Simulation summary

## cubic ordered ZnS0.25Se0.75 (No. 215), at a pressure of 2 GPa
DD-r2SCANH results
calculated E_gap: 3.00 eV